Formula  Case  Method  Remark  Result
methyl-terminated amorphous SiO₂ with residual OH (2.8 Si-CH₃ and 1.4 OH per nm²), a model of SiOCH  reaction O-H* + Ta(NMe2)5 → O-Ta(NMe2)4* + HNMe2 (Ta(NMe2)5 = pentakis(dimethylamido)tantalum) at a full inhibitor layer of bis(dimethylamino)dimethylsilane (bound by SiMe2(NMe2)2 + H* → SiC4H12N* + C2H7N; 0.7 per nm²), 1.45 nm² supercell  HSE06-D3(BJ)//r2SCAN+rVV10  not checked against measurements; one patch of a glass that a learned potential made; the slab may have a lower form  reaction energy (from the separated reactants to the adsorbed products) -1.05 eV; reaction energy (from the separated reactants to the separated products) -0.76 eV
*TiNBr₃ → *TiNBr₂ + *Br on the N/Ti-terminated TiN(100) facet  -  r2SCAN+rVV10//rev-vdW-DF2  this method puts whole depositions too far uphill  reaction energy (each species adsorbed separately) 0.21 eV
*CH₂NH → *CH₂N + *H over Ir(111)  -  rev-vdW-DF2  not checked against measurements  reaction energy (each species adsorbed separately) 0.02 eV
*PF₂O → *PFO + *F over Ru(0001)  -  r2SCAN+rVV10//rev-vdW-DF2  not checked against measurements  reaction energy (each species adsorbed separately) 0.16 eV
the reaction SiH3F* → SiH3* + F* on Si-terminated NiSi2(111)  -  rev-vdW-DF2  not checked against measurements  reaction energy (each species adsorbed separately) -0.82 eV
amorphous HfO2  reaction Hf-O + H2 → Hf-H + H-O of one molecule with one Hf-O bond, at one 2.17 Å bond picked as typical, with the attacked Hf bonded to 7 O, and the leaving O to 4 Hf at angles of 101°, 106° and 130° to the bond  PBE0-D3(BJ) on r2SCAN+rVV10 geometries  the same calculation in r2SCAN+rVV10 missed its lab check on reaction energies; a learned potential made the glass; other bonds change too; the search is unsure in glasses with a metal; the attacked bond doesn't fully break  reaction energy (from the free gas and the empty glass, negative if favourable) 1.89 eV
O loss from MoO(acac)* to give Mo(acac)* and O* on Mo(110)  acac: acetylacetonate  r2SCAN+rVV10//rev-vdW-DF2  this method puts whole depositions too far uphill  reaction energy (each species adsorbed separately) 0.31 eV
amorphous Si₃N₄ film surface with NH₂ and NH site densities of 4.3 and 4.3 nm⁻², respectively  reaction Ru(tmm)(CO)3 → Ru(tmm)(CO)2* + CO (Ru(tmm)(CO)3 = tricarbonyl(trimethylenemethane)ruthenium) at a full inhibitor layer of benzenethiol (bound by PhSH + NH2* → C6H5S* + NH3; 3.4 per nm²), less one molecule per cell,, 1.16 nm² supercell  HSE06-D3(BJ)//r2SCAN+rVV10  not checked against measurements; its edge-sharing tetrahedra may be unusually reactive; one patch of a glass that a learned potential made; the slab has a lower form  reaction energy (from the separated reactants to the adsorbed products) 0.96 eV; reaction energy (from the separated reactants to the separated products) 1.13 eV
reaction Ti(N(CH3)2)2Cl2* + H* → Ti(N(CH3)2)2Cl* + HCl* on Al-terminated γ-TiAl(110)  -  optB88-vdW//rev-vdW-DF2  this method puts whole depositions too far uphill  reaction energy (each species adsorbed separately) 1.94 eV
CH₂C(O)CHC(CH₂)O(a) → CH₂C(O)CHC(CH)O(a) + H(a) on the Rh(111) surface with a preadsorbed oxygen density of 6.0 atoms/nm²  surface cell area 1.01 nm²  optB88-vdW//rev-vdW-DF2  not checked against measurements  reaction energy (each species adsorbed separately) 1.05 eV
SiHBr(a) → SiH(a) + Br(a) on the Si-terminated (111) face of TiSi₂, Strukturbericht C54  -  r2SCAN+rVV10//rev-vdW-DF2  not checked against measurements  reaction energy (each species adsorbed separately) 0.12 eV
CH₂CH* + O* → CH₂C* + OH* on Cu(111)  -  optB88-vdW//rev-vdW-DF2  not checked against measurements  reaction energy (each species adsorbed separately) -0.22 eV
the reaction TiBr4* + H* → TiBr3* + HBr* on Al-terminated Al3Ti(110)  -  optB88-vdW//rev-vdW-DF2  this method puts whole depositions too far uphill; the program warned about an electronic state  reaction energy (each species adsorbed separately) 1.61 eV
the reaction cyclo[CH(SiH2)CHCHCHCH]* → cyclo[CH(SiH)CHCHCHCH]* + H* on Ni/Si-terminated NiSi(111)  -  optB88-vdW//rev-vdW-DF2  not checked against measurements  reaction energy (each species adsorbed separately) -0.28 eV
CCCH₂CHO* dissociation into CH₂CHO* and C2* on W(110)  -  optB88-vdW//rev-vdW-DF2  not checked against measurements  reaction energy (each species adsorbed separately) -0.37 eV